| formula | space group | case | functional | HSE06 donor charge transition level below the conduction band minimum [eV] | HSE06 energy separation between the deepest defect level and the nearest band edge [eV] |
|---|---|---|---|---|---|
| half-Heusler TiNiSn | #216 | Ni vacancy (V_Ni) | the study of a defect in HSE06 (with r²SCAN's lattice and size correction) | 0.45 | 0.15 |